First-principles data

compound, symmetry, system, functional, remark, result, experiment
wurtzite AlSb, P63mc, -, PBEsol, doubtful, static dielectric constant 13, "AlSb (zincblende, F-43m): static permittivity = 11"
Mg2AsCl, R3m, -, HSE06, -, calculated smallest direct gap 0.655 eV, -
BaHfTi2O7, "Imma, No. 74", -, r2SCAN, -, calculated smallest direct gap 2.993 eV, -
Cu3Co, "Cmmm, No. 65", -, LDA, doubtful, density of states within about 0.2 eV of the Fermi level 0.725 states/eV per atom, -
Na5Cl4Br, "R-3m, No. 166", "(0001) biaxial strain, ε∥ = +2.4%, ε⊥ = 0", PBEsol, -, mean electron effective mass 0.38 electron masses, -
B2PN, P-4m2, -1.6% biaxial strain in the (001) plane, GFN1-xTB (tight binding), without LO-TO splitting, highest zone-center phonon frequency 916 cm⁻¹, -
Cu4BiAs3S4, "Pm, No. 6", (001) in-plane biaxial strain of +1.6%, PW91, "doubtful: the average over energy may be far from the value at the Fermi level itself, and can even change the other way", density of states within about 0.4 eV of the Fermi level 0.125 states/eV per atom, -
SnSi3C2Ge2, Cm, +0.5% biaxial strain in the (010) plane, PBE, -, longest distance from Ge to its first shell of neighbours 3.052 Å; strain normal to the (010) plane -0.147 %, -
BeLa3PS4, "P-43m, No. 215", (111) in-plane biaxial strain of +2.4%, PBEsol, -, calculated band gap 1.5 eV, -
RhCoCuNi, "C2, No. 5", -, AM05, doubtful: it includes the strain energy of another functional's geometry, formation energy 0.1 eV per atom, -
Ga4AlAsPSb3, "Cm, No. 8", -1.5% axial strain in the [001] direction, PBE, doubtful: the gap is so narrow that the bands may be inverted, hole mass (harmonic mean over directions) 0.069 m_e, -
LiCrSi2O6 pyroxene, "C2/c, No. 15", ferromagnetic configuration, PBE+U, -, net magnetic moment 0.3 μB per atom, -
Nb2AlC MAX phase, -, -, LDA, -, density of states within about 0.2 eV of the Fermi level 0.399 states/eV per atom, -
PbCrGeO5, "C2/c, No. 15", -, r2SCAN, -, largest spin moment on one atom 2.430 μB, -
Sr2HfTiO6, "Amm2, No. 38", initial space group Amm2, r2SCAN, -, lattice constant a 7.951 Å; lattice constant b 5.724 Å; lattice constant c 5.768 Å; density 6.295 g/cm³; mean distance to the nearest neighbour 2.078 Å, -
Zr7P4O8, "P-1, No. 2", +1.5% axial strain in the [010] direction, r2SCAN, -, "energy relative to the unstrained cell 1.125 meV/atom; uniaxial stress, positive in tension 1.597 GPa", -